{"compound": "Sn2OFBr", "space_group": "Cmme", "system": "+3.6% shear strain between [010] and [001]", "method": "PBEsol", "strain-induced change in total energy [meV/atom]": 1.208, "shear stress τ [GPa]": 0.582}